Task: estimate the PBEsol on HSE06 geometries result for the Ti-Zr pair (Ti_Hf–Zr_Hf) in baddeleyite-type hafnium(IV) oxide (charge -1, spin 1/2, about C1 symmetry, nucleus: Zr with 7 O at 2.03 to 2.29 Å, part of the defect, 3.85 Å from the atom with the most spin) (remark: hardly checked against measurements for such a metal; the isotropic part is numerically unsure by about 3 MHz; the isotropic part lacks core polarization).
Answer: ⁹¹Zr isotropic hyperfine coupling constant 0.42 MHz